Computed values

Na₃BeAlSi₂O₈ in P2₁2₁2, no. 18 | DD-r2SCANH | energy by which the lowest direct gap exceeds the band gap with the DD-r2SCANH functional 0.00 eV